With DFT (r2SCAN), we obtain for cubic NaFeAlH6 [F-43m] a theoretical weight loss on complete H2 release of 5.41 %.